According to MACE-MPA-0+D3(BJ) (machine-learned potential), ordered As₂Te₂Se₀.₅S₀.₅ (P2/m) has a Voigt–Reuss–Hill shear modulus of 8.22 GPa, a Hill-averaged Young's modulus of 22.20 GPa, a Poisson's ratio (Hill) of 0.351, a speed of sound (longitudinal, polycrystalline) of 2.489 km/s, a transverse elastic wave velocity in the polycrystal of 1.193 km/s and a Debye temperature derived from elastic moduli of 134.0 K.

At the DFT (PBEsol) level, YScV₂O₈ (I4̄) shows a Voigt–Reuss–Hill shear modulus of 55.39 GPa, a Hill-averaged Young's modulus of 149.1 GPa, a highest zone-center phonon frequency of the computed cell of 823.7 cm^-1, an enthalpy of mixing ΔH_mix from the I41/a end members ScVO₄ and YVO₄ of 11.07 meV atom⁻¹, a Poisson's ratio (Hill) of 0.346 and a speed of sound (longitudinal, polycrystalline) of 7.162 km/s.

According to PET-OMAD-S (machine-learned potential), Pb2Hg2S3Se (R-3m) has a Voigt–Reuss–Hill shear modulus of 10.16 GPa, a Hill-averaged Young's modulus of 28.94 GPa, a C11 of 78.48 GPa, a C12 of 59.62 GPa, a C13 of 52.26 GPa and a C33 of 85.68 GPa.

According to PET-OMAD-S (machine-learned potential), LaPt2Al (R-3m) has a Voigt–Reuss–Hill shear modulus of 19.37 GPa, a Hill-averaged Young's modulus of 54.52 GPa, a C11 of 152.1 GPa, a C12 of 80.59 GPa, a C13 of 86.11 GPa and a C33 of 98.73 GPa.

At the PET-MAD-S 1.6 (machine-learned potential) level, ordered Mg₀.₅Zn₀.₅Zr₀.₅Ti₀.₅N₂ (P2/m) shows a Voigt–Reuss–Hill shear modulus of 122.7 GPa, a Hill-averaged Young's modulus of 302.8 GPa, a highest zone-center phonon frequency of the computed cell of 682.0 cm^-1, a Poisson's ratio (Hill) of 0.234, a speed of sound (longitudinal, polycrystalline) of 7.961 km/s and a transverse elastic wave velocity in the polycrystal of 4.692 km/s.

According to DFT (PBEsol), TiWC (Pmn21) has a Voigt–Reuss–Hill shear modulus of 140.2 GPa, a Hill-averaged Young's modulus of 357.7 GPa, a Poisson's ratio (Hill) of 0.275, a speed of sound (longitudinal, polycrystalline) of 6.416 km/s, a transverse elastic wave velocity in the polycrystal of 3.572 km/s and a Debye temperature derived from elastic moduli of 513.4 K.

According to GFN1-xTB (tight binding), ordered Ga₀.₈Al₀.₂As (I4̄) has a Voigt–Reuss–Hill shear modulus of 26.77 GPa, a Hill-averaged Young's modulus of 68.33 GPa, a Poisson's ratio (Hill) of 0.276, an empirically estimated Vickers hardness of 4.042 GPa, a speed of sound (longitudinal, polycrystalline) of 4.247 km/s and a transverse elastic wave velocity in the polycrystal of 2.361 km/s.

At the PET-OMat-S (machine-learned potential) level, CoRu3Pd4Si4 (I-42m) shows a Voigt–Reuss–Hill shear modulus of 36.70 GPa, a Hill-averaged Young's modulus of 102.9 GPa, a highest zone-center phonon frequency of the computed cell of 415.2 cm^-1, a Poisson's ratio (Hill) of 0.402, a speed of sound (longitudinal, polycrystalline) of 5.076 km/s and a transverse elastic wave velocity in the polycrystal of 2.053 km/s.

According to HISS, SrCaSnO₄ (Pmc2₁) has a Voigt–Reuss–Hill shear modulus of 66.86 GPa, a Hill-averaged Young's modulus of 171.6 GPa, a highest zone-center phonon frequency of the computed cell of 652.4 cm^-1, an enthalpy of mixing ΔH_mix from the Pbam end members Ca₂SnO₄ and Sr₂SnO₄ of 9.111 meV atom⁻¹, a Poisson's ratio (Hill) of 0.283 and a speed of sound (longitudinal, polycrystalline) of 6.409 km/s.

At the PET-OMAD-S (machine-learned potential) level, Na2PbSnCl6 (R3) shows a Voigt–Reuss–Hill shear modulus of 4.03 GPa, a Hill-averaged Young's modulus of 11.33 GPa, a C11 of 25.35 GPa, a C12 of 21.05 GPa, a C13 of 16.15 GPa and a C33 of 22.24 GPa.

According to PET-OMAD-S (machine-learned potential), Sr₃Al₂As₄ (C2/m) has a Voigt–Reuss–Hill shear modulus of 18.08 GPa, a Hill-averaged Young's modulus of 46.48 GPa, a Poisson's ratio (Hill) of 0.286, a speed of sound (longitudinal, polycrystalline) of 3.693 km/s, a transverse elastic wave velocity in the polycrystal of 2.023 km/s and a Debye temperature derived from elastic moduli of 227.4 K.

According to MEAM (force field), CrCoNi₃ (Cm) has a Voigt–Reuss–Hill shear modulus of 75.25 GPa, a Hill-averaged Young's modulus of 199.6 GPa, a highest zone-center phonon frequency of the computed cell of 297.1 cm^-1, an enthalpy of mixing ΔH_mix from the I4/m end members CrCo₄ and CrNi₄ of -2.736 meV atom⁻¹, a Poisson's ratio (Hill) of 0.326 and a speed of sound (longitudinal, polycrystalline) of 5.829 km/s.

At the MACE-MPA-0 (machine-learned potential) level, V₂CrMoPt₈ (Fmmm) (remark: not the ground state) shows a Voigt–Reuss–Hill shear modulus of 112.2 GPa, a Hill-averaged Young's modulus of 293.7 GPa, a highest zone-center phonon frequency of the computed cell of 212.3 cm^-1, an enthalpy of mixing ΔH_mix from the Pmmm end members VMoPt₄ and VCrPt₄ of -7.107 meV atom⁻¹, a Poisson's ratio (Hill) of 0.309 and a speed of sound (longitudinal, polycrystalline) of 4.912 km/s.

According to SevenNet-l3i5 (machine-learned potential), Lu4C3 (I-43d) has a Voigt–Reuss–Hill shear modulus of 23.36 GPa, a Hill-averaged Young's modulus of 65.62 GPa, a C11 of 139.0 GPa, a C12 of 101.9 GPa, a C44 of 27.24 GPa and a Poisson's ratio (Hill) of 0.404.

According to PET-MAD-S 1.6 (machine-learned potential), ordered HfSi₀.₅Ge₀.₅ (Pmn2₁) has a Voigt–Reuss–Hill shear modulus of 74.37 GPa, a Hill-averaged Young's modulus of 188.7 GPa, a highest zone-center phonon frequency of the computed cell of 342.8 cm^-1, an enthalpy of mixing ΔH_mix from the Pnma end members HfGe and HfSi of 12.71 meV atom⁻¹, a Poisson's ratio (Hill) of 0.269 and a speed of sound (longitudinal, polycrystalline) of 4.650 km/s.

At the MACE-MPA-0 (machine-learned potential) level, Zr3IrNi2Zn3 (P-62m) shows a Voigt–Reuss–Hill shear modulus of 45.32 GPa, a Hill-averaged Young's modulus of 122.4 GPa, a C11 of 198.9 GPa, a C12 of 98.98 GPa, a C13 of 121.0 GPa and a C33 of 152.6 GPa.

At the MACE-MPA-0+D3(BJ) (machine-learned potential) level, Cu2ZnBr4 (I-42m) shows a Voigt–Reuss–Hill shear modulus of 10.05 GPa, a Hill-averaged Young's modulus of 26.30 GPa, a C11 of 28.80 GPa, a C12 of 18.06 GPa, a C13 of 20.59 GPa and a C33 of 31.50 GPa.

At the PET-OMat-S+D3(BJ) (machine-learned potential) level, ordered Ti₂Ni₂InSb₀.₅As₀.₅ (I4̄) shows a Voigt–Reuss–Hill shear modulus of 70.93 GPa, a Hill-averaged Young's modulus of 181.0 GPa, a C11 of 232.3 GPa, a C12 of 83.94 GPa, a C13 of 86.31 GPa and a C33 of 231.8 GPa.

According to PET-OMat-S (machine-learned potential), BeZnGe₂As₄ (I4̄) has a Voigt–Reuss–Hill shear modulus of 42.31 GPa, a Hill-averaged Young's modulus of 103.6 GPa, a C11 of 101.5 GPa, a C12 of 43.37 GPa, a C13 of 42.45 GPa and a C33 of 103.6 GPa.

According to DFT (PBEsol), ordered In₀.₅Al₀.₅P₀.₅Sb₀.₅ (Pm) has a Voigt–Reuss–Hill shear modulus of 29.77 GPa, a Hill-averaged Young's modulus of 76.53 GPa, a highest zone-center phonon frequency of the computed cell of 380.1 cm^-1, a Poisson's ratio (Hill) of 0.285, an empirically estimated Vickers hardness of 4.495 GPa and a speed of sound (longitudinal, polycrystalline) of 4.672 km/s.

According to SevenNet-l3i5+D3(BJ) (machine-learned potential), ordered GaTe₀.₅Se₀.₅ (R3m) has a Voigt–Reuss–Hill shear modulus of 11.14 GPa, a Hill-averaged Young's modulus of 29.47 GPa, a C11 of 60.11 GPa, a C12 of 28.80 GPa, a C13 of 14.84 GPa and a C33 of 31.31 GPa.

According to PET-OMat-S (machine-learned potential), YFe2Zn (R3m) has a Voigt–Reuss–Hill shear modulus of 37.86 GPa, a Hill-averaged Young's modulus of 97.71 GPa, a C11 of 164.8 GPa, a C12 of 66.82 GPa, a C13 of 41.57 GPa and a C33 of 99.94 GPa.

At the PET-OMat-S (machine-learned potential) level, Be₃CdZn₂Se₆ (P3m1) shows a Voigt–Reuss–Hill shear modulus of 29.92 GPa, a Hill-averaged Young's modulus of 76.93 GPa, a C11 of 97.15 GPa, a C12 of 39.28 GPa, a C13 of 32.57 GPa and a C33 of 139.9 GPa.

According to PET-OMAD-S (machine-learned potential), Zr₄BN₃ (Pm3̄m) has a Voigt–Reuss–Hill shear modulus of 142.0 GPa, a Hill-averaged Young's modulus of 349.3 GPa, a C11 of 458.4 GPa, a C12 of 94.42 GPa, a C44 of 120.2 GPa and a Poisson's ratio (Hill) of 0.230.

According to SevenNet-l3i5 (machine-learned potential), LaCo₂Ga₅ (Immm) has a Voigt–Reuss–Hill shear modulus of 25.39 GPa, a Hill-averaged Young's modulus of 70.10 GPa, a Poisson's ratio (Hill) of 0.380, a speed of sound (longitudinal, polycrystalline) of 4.228 km/s, a transverse elastic wave velocity in the polycrystal of 1.857 km/s and a Debye temperature derived from elastic moduli of 242.4 K.

At the SevenNet-0 (machine-learned potential) level, InAsO₄ (I4̄) shows a Voigt–Reuss–Hill shear modulus of 7.14 GPa, a Hill-averaged Young's modulus of 17.58 GPa, a C11 of 25.09 GPa, a C12 of -4.82 GPa, a C13 of 11.34 GPa and a C33 of 20.88 GPa.

According to MACE-MPA-0 (machine-learned potential), Sr2BiNbO6 (C2/m) has a Voigt–Reuss–Hill shear modulus of 43.87 GPa, a Hill-averaged Young's modulus of 117.6 GPa, a Poisson's ratio (Hill) of 0.340, a speed of sound (longitudinal, polycrystalline) of 5.408 km/s, a transverse elastic wave velocity in the polycrystal of 2.661 km/s and a Debye temperature derived from elastic moduli of 357.9 K.

According to PET-MAD-S 1.6 (machine-learned potential), BaZnGaSi₂ (I4̄m2) has a Voigt–Reuss–Hill shear modulus of 30.37 GPa, a Hill-averaged Young's modulus of 77.93 GPa, a C11 of 81.58 GPa, a C12 of 57.02 GPa, a C13 of 43.14 GPa and a C33 of 88.97 GPa.

According to DFT-LDA, Pb₂CdSSe₂ (Imm2) has a Voigt–Reuss–Hill shear modulus of 23.26 GPa, a Hill-averaged Young's modulus of 62.38 GPa, a Poisson's ratio (Hill) of 0.341, a speed of sound (longitudinal, polycrystalline) of 3.451 km/s, a transverse elastic wave velocity in the polycrystal of 1.695 km/s and a Debye temperature derived from elastic moduli of 195.1 K.

According to PET-OMat-S (machine-learned potential), Ca₃MoO₆ (R3̄) has a Voigt–Reuss–Hill shear modulus of 48.30 GPa, a Hill-averaged Young's modulus of 125.7 GPa, a C11 of 183.5 GPa, a C12 of 65.69 GPa, a C13 of 75.76 GPa and a C33 of 147.2 GPa.

According to PET-OMat-S (machine-learned potential), TaWNb₂C₄ (Pmm2) has a Voigt–Reuss–Hill shear modulus of 146.7 GPa, a Hill-averaged Young's modulus of 378.4 GPa, a Poisson's ratio (Hill) of 0.289, a speed of sound (longitudinal, polycrystalline) of 6.736 km/s, a transverse elastic wave velocity in the polycrystal of 3.667 km/s and a Debye temperature derived from elastic moduli of 541.3 K.

At the SevenNet-0 (machine-learned potential) level, ordered CuIn₀.₅Ga₀.₅Se₁.₅S₀.₅ (P1) shows a Voigt–Reuss–Hill shear modulus of 17.80 GPa, a Hill-averaged Young's modulus of 48.21 GPa, a Poisson's ratio (Hill) of 0.354, a speed of sound (longitudinal, polycrystalline) of 3.879 km/s, a transverse elastic wave velocity in the polycrystal of 1.843 km/s and a Debye temperature derived from elastic moduli of 217.1 K.